First-principles data

Formula  Space group  Case  Functional  Remark  Result
titanium trialuminide  #139  N hopping between interstitial positions, in the slowest direction, along [001]  r2SCAN+rVV10 + harmonic transition-state theory on rescaled r2SCAN geometries and vibrations  not checked against measurements  log10 of the diffusion coefficient in m²/s at 100 °C -29.0; log10 of the diffusion coefficient in m²/s at 400 °C -18.3; log10 of the diffusion coefficient in m²/s at 800 °C -13.4; diffusion activation energy Q (from the slope of the Arrhenius plot at 400 °C) 1.77 eV; log10 D_0 (D_0 in m²/s, T = 400 °C) -5.1
Ti  P63/mmc  N migration by the interstitial mechanism, in the slowest direction, within the (001) plane  RPBE + harmonic transition-state theory on rescaled r2SCAN geometries and vibrations  the same calculation in r2SCAN missed its lab check on diffusivities  log10 of the diffusion coefficient in m²/s at 100 °C -37.1; log10 of the diffusion coefficient in m²/s at 400 °C -23.2; log10 of the diffusion coefficient in m²/s at 800 °C -16.7; diffusion activation energy Q (from the slope of the Arrhenius plot at 400 °C) 2.32 eV; log10 D_0 (D_0 in m²/s, T = 400 °C) -5.9
zirconium disilicide  #63  H hopping between interstitial positions, no tunneling, in the slowest direction, along [010]  r2SCAN + harmonic transition-state theory  not checked against measurements; most of the impurity would be trapped at vacancies, so a measured diffusivity would be lower  log10 of the diffusion coefficient in m²/s at 100 °C -14.5; log10 of the diffusion coefficient in m²/s at 400 °C -10.6; log10 of the diffusion coefficient in m²/s at 800 °C -8.8; diffusion activation energy Q (from the slope of the Arrhenius plot at 400 °C) 0.65 eV; log10 D_0 (D_0 in m²/s, T = 400 °C) -5.7
Sc-Al compound ScAl  #221  O hopping between interstitial positions  PBEsol + harmonic transition-state theory on rescaled r2SCAN geometries and vibrations  not checked against measurements  log10 of the diffusion coefficient in m²/s at 100 °C -35.6; log10 of the diffusion coefficient in m²/s at 400 °C -22.6; log10 of the diffusion coefficient in m²/s at 800 °C -16.5; diffusion activation energy Q (from the slope of the Arrhenius plot at 400 °C) 2.17 eV; log10 D_0 (D_0 in m²/s, T = 400 °C) -6.3
an extra Cl atom in amorphous Ta36Si14N50  -  mean over cells, no tunneling  PBEsol + harmonic transition-state theory on rescaled r2SCAN geometries and vibrations  not checked against measurements; a most stable site has a host atom moved to another place, and a lower one may have been missed; the glass itself settled at a site, which makes this unsure; leaves out a cell with no converged saddle; for H in metallic glasses such barriers are mostly above the measured ones; a learned potential made the glass; may be off by several orders of magnitude  log₁₀ D (D in m²/s) at 25 °C -78.5; log₁₀ D (D in m²/s) at 100 °C -64.1; log₁₀ D (D in m²/s) at 400 °C -38.7
titanium monoaluminide  #123  S hopping between interstitial positions, in the slowest direction, within the (001) plane  r2SCAN+rVV10 + harmonic transition-state theory on rescaled r2SCAN geometries and vibrations  not checked against measurements; run without spin, though r2SCAN would give the crystal moments; most of the impurity would be trapped at vacancies, so a measured diffusivity would be lower  log10 of the diffusion coefficient in m²/s at 100 °C -32.5; log10 of the diffusion coefficient in m²/s at 400 °C -20.5; log10 of the diffusion coefficient in m²/s at 800 °C -14.9; diffusion activation energy Q (from the slope of the Arrhenius plot at 400 °C) 2.01 eV; log10 D_0 (D_0 in m²/s, T = 400 °C) -5.5
wolfram  #229  I hopping between interstitial positions  RPBE + harmonic transition-state theory on rescaled r2SCAN geometries and vibrations  not checked against measurements; the small cell strains the interstitial, raising its energy; the small cell strains the saddle, raising its energy; most of the impurity would be trapped at vacancies, so a measured diffusivity would be lower  log10 of the diffusion coefficient in m²/s at 100 °C -12.9; log10 of the diffusion coefficient in m²/s at 400 °C -10.4; log10 of the diffusion coefficient in m²/s at 800 °C -9.3; diffusion activation energy Q (from the slope of the Arrhenius plot at 400 °C) 0.40 eV; log10 D_0 (D_0 in m²/s, T = 400 °C) -7.4
nickel monoaluminide  #221  O hopping between interstitial positions  RPBE + harmonic transition-state theory on rescaled r2SCAN geometries and vibrations  not checked against measurements; rough, as the barrier is comparable to kT; most of the impurity would be trapped at vacancies, so a measured diffusivity would be lower  log10 of the diffusion coefficient in m²/s at 100 °C -8.8; log10 of the diffusion coefficient in m²/s at 400 °C -8.5; log10 of the diffusion coefficient in m²/s at 800 °C -8.4; diffusion activation energy Q (from the slope of the Arrhenius plot at 400 °C) 0.05 eV; log10 D_0 (D_0 in m²/s, T = 400 °C) -8.1